HSE06 (relaxed in HSE06) predicts that one N atom replacing one O atom in a-In2O3 (on the site of a host O formerly bound to In (2.15 Å), In (2.17 Å), In (2.20 Å) and In (2.33 Å)) (remark: a learned potential made the glass; not checked against measurements, and a related check on crystals missed; the RPA puts such levels lower in energy; one site in one model) has a transition level below conduction band (+1/-1) of 0.60 eV.